Calculated properties

ordered Al<sub>0.5</sub>In<sub>1.5</sub>S<sub>2</sub>Se in Cm | GGA-PBEsol | m<sub>h</sub>* (harmonic average over directions) 0.748 m₀ | Voigt–Reuss–Hill shear modulus 12.00 GPa | VRH Young's modulus 30.02 GPa | highest Γ-point phonon frequency of the simulation cell 449.9 cm-1 | ΔH<sub>mix</sub> relative to In<sub>2</sub>S<sub>2</sub>Se (I41md) and Al<sub>2</sub>S<sub>2</sub>Se (I41md) -3.290 meV atom⁻¹ | Poisson's ratio (Voigt–Reuss–Hill average) 0.251
Pt<sub>6</sub>SnSb in Fm-3m | r²SCAN | density of states N(E) averaged over approximately E<sub>F</sub> ± 0.2 eV 0.414 states/eV per atom